[r2SCAN on r2SCAN+rVV10 geometries] I41/amd TiO2 (anatase) as a freestanding (100) slab 8 cation layers thick, 2×1 cell, with 2 NH3 taken up on each face per 72 Å² cell (remark: not checked against measurements; these methods wrongly put other TiO2 phases below rutile): energy relative to the bulk rutile (P42/mnm) phase and free NH3 at 0 K = 80.9 meV per cation, energy of the crystal that it was cut from relative to the bulk rutile (P42/mnm) phase = -42.5 meV per cation